Computed values

We ran MACE-MPA-0 (machine-learned potential) on HfZrI₂Br₂Cl₂ (C2) (remark: doubtful: it includes the strain energy of another functional's geometry) and found that its enthalpy of mixing ΔH_mix from the C2 end members HfZrI₄Cl₂ and HfZrBr₄Cl₂ is -6.698 meV/atom.